wurtzite ZnO, zinc-site platinum (Pt_Zn), net spin 0 μB at charge 0 and 1 μB at charge -1, in a metastable form at charge 0
functional: HISS
remark: such values missed their lab check
optical ionization energy (vertical) for electron detrapping from charge -1: 1.64 eV
vertical photoluminescence energy for hole capture at charge -1: 1.83 eV

alpha-quartz SiO2, hafnium–fluorine defect pair (Hf_Si–F_O), net spin 0 μB at charge +1 and 1 μB at charge 0, in a metastable form at charge +1
functional: r²SCAN
remark: it has rearranged away from the named sites; one charge is never the lowest (negative U); such energies were too low in their lab check
optical ionization energy (vertical) for electron detrapping from charge 0: 5.63 eV
vertical photoluminescence energy for hole capture at charge 0: 0.98 eV

monoclinic ZrO2 in #14, oxygen-site arsenic (As_O), on the O site with 3 Zr neighbours at a mean 2.09 Å, net spin 0 μB at charge +1 and 1 μB at charge 0, in a metastable form at charge +1
functional: r²SCAN
remark: it has rearranged away from the named sites; a lower electronic state was found; one charge is never the lowest (negative U); such energies were too low in their lab check
optical ionization energy (vertical) for electron detrapping from charge 0: 2.91 eV

HfZrO4 in Pc, Fe on Hf's site, net spin 4 μB at charge +2 and 5 μB at charge +1, in a metastable form at charge +2
functional: DD-r2SCAN
remark: the same atoms are lower as another defect; may be a broken-symmetry spin state; the spin is unsure; the host also self-traps holes; such values missed their lab check
E_abs for hole photoemission to the valence band from q = +2 (vertical): 2.08 eV

A-type La2O3, oxygen-site nitrogen (N_O), net spin 0 μB at charge +7 and 1 μB at charge +6, in a metastable form at charge +7
functional: r²SCAN
remark: it has rearranged away from the named sites; one charge is never the lowest (negative U); an unsure charge correction; one charge would lose its carrier to a band; the host also self-traps holes; such energies were too low in their lab check
E_abs for hole photoemission to the valence band from q = +7 (vertical): 0.72 eV

bixbyite Y2O3, yttrium monovacancy (V_Y), on the Y site with 6 O neighbours at a mean 2.28 Å, net spin 0 μB at charge -1 and 1 μB at charge -2, in a metastable form at charge -1
functional: HISS
remark: one charge is never the lowest (negative U); a lower electronic state was found; one charge would lose its carrier to a band; the host also self-traps holes; such values missed their lab check
E_abs for hole photoemission to the valence band from q = -1 (vertical): 0.67 eV

α-Al2O3 in #167, vacancy–gallium defect pair (V_O–Ga_Al), net spin 0 μB at charge 0 and 1 μB at charge -1
functional: r²SCAN
remark: such energies were too low in their lab check
optical ionization energy (vertical) for electron detrapping from charge -1: 2.41 eV
vertical photoluminescence energy for hole capture at charge -1: 4.74 eV

bixbyite In2O3 in #206, nitrogen in an interstitial position (N_i), net spin 0 μB at charge +3 and 1 μB at charge +2
functional: HISS
remark: the host also self-traps holes; such values missed their lab check
E_abs for hole photoemission to the valence band from q = +3 (vertical): 2.99 eV

anatase (TiO2), titanium monovacancy (V_Ti), net spin 2 μB at charge 0 and 1 μB at charge -1, in a metastable form at charge 0
functional: HISS
remark: one charge is never the lowest (negative U); the host also self-traps holes; such values missed their lab check
E_abs for hole photoemission to the valence band from q = 0 (vertical): 3.94 eV